{"formula": "RhAg₂Sc₃Ge₃", "sg": "Amm2", "xc": "optB86b-vdW", "average DOS within approximately ±0.4 eV of the Fermi level [states/eV per atom]": 0.497}
{"formula": "PtCo₂Fe (100)", "sg": "I4̄m2", "case": "3.6 Å slab", "xc": "PET-OMat-S (machine-learned potential)", "specific surface energy [J/m²]": 2.2}
{"formula": "Sn₂Zn₃Ni₂", "sg": "P6₃/mmc", "case": "neutral Zn monovacancy (9-fold site), 42-atom simulation cell, with respect to the elemental phases", "xc": "PBEsol", "E_form [eV]": 1.2}
{"formula": "CdCuAgSiSe₄", "sg": "I4̄", "case": "Bi substitutional on Cd, 1 out of 4", "xc": "r²SCAN", "a [Å]": 5.976, "unit-cell parameter c [Å]": 10.93, "average distance from the dopant site to its 4 nearest neighbors [Å]": 2.854, "atomic volume change ΔΩ/Ω_0 [%]": 1.915}
{"formula": "delta-vanadium nitride", "xc": "SCAN", "optical reflectance for 589 nm light [%]": 83.70, "589 nm refractive index": 0.754, "extinction coefficient k at 589 nm": 3.928, "193 nm refractive index": 2.680, "extinction coefficient k at 193 nm": 1.927}
{"formula": "Ni₂Pt₃Co₂Fe (110)", "sg": "P4mm", "case": "9.4 Å slab", "xc": "SevenNet-0 (machine-learned potential)", "specific surface energy [J/m²]": 1.8}
{"formula": "IrNb₃", "sg": "Pm3̄n", "case": "Zn substitutional on Ir, 1 out of 8", "xc": "r2SCAN+SOC", "average DOS within approximately ±0.4 eV of the Fermi level [states/eV per atom]": 0.717}
{"formula": "GaZn₃Pt₄Ca₂", "sg": "P4̄m2", "case": "neutral Zn monovacancy (4-fold site), 30-atom supercell", "xc": "r²SCAN", "avg. 1NN radial relaxation around the defect (+ outward, − inward) [Å]": -0.107, "greatest distance moved by any host atom [Å]": 0.111}